## OsOBrCl (space group Imm2)
r2SCAN+rVV10 results
Os spin moment magnitude (with SOC): 0.37 Bohr magnetons

## YHfRu2 (space group P4/mmm), (100) surface, ending in half a plane of Ru over YHf
r2SCAN meta-GGA results
surface energy: 2.23 J/m^2

## NbSn2(001) surface (space group No. 70), terminated by half a layer of Sn over Sn
r2SCAN meta-GGA results
surface energy: 1.06 J/m^2

## Ca3GaO (space group Pm-3m), (100) surface, ending in Ca2O over CaGa and, on the other side, ending in CaGa over Ca2O
r2SCAN meta-GGA results
mean specific surface energy: 0.77 J/m^2
half the trace of the mean surface stress tensor (tensile positive): 0.7 N/m

## PtCu2Zn(001) surface (space group No. 123), terminated by 2 Cu over PtZn
r2SCAN meta-GGA results
electron work function: 4.28 eV

## Hg2P3Cl (space group No. 15), hydrogen interstitial (H_i)
r2SCAN with HSE06 band edges results
(+/−) charge transition level above the VBM: 1.48 eV
(+/−) charge transition level below the CBM: 0.26 eV

## BaAl2O4 (space group P212121), (010) surface, ending in 2 Al over 2 O, from the bulk band edges
HSE06 hybrid DFT results
electron affinity: 1.62 eV

## Ga2Al2As2O9 (space group Pbam), As on Ga's site
r2SCAN with HSE06 band edges results
remark: further charges may be stable
(2+/0) charge transition level above the VBM: 1.95 eV
(2+/0) charge transition level below the CBM: 3.05 eV
(0/−) charge transition level above the VBM: 4.09 eV
(0/−) charge transition level below the CBM: 0.91 eV
(−/4−) charge transition level above the VBM: 4.33 eV
(−/4−) charge transition level below the CBM: 0.67 eV